Calculated properties

[TM] TaFe4Au (F-43m): ΔEf = -0.1 eV per atom
[DFT-r2SCAN] Pb4S2SeTe (R3m), R3m order with 10% unlike pairs: ΔEf = -0.6 eV per atom
[DFT-r2SCAN] TiVO3 (R3c) (remark: not the ground state): ΔEf = -3.0 eV per atom
[DFT-PBEsol] CoCuAl2 (I4/mmm): ΔEf = -0.4 eV per atom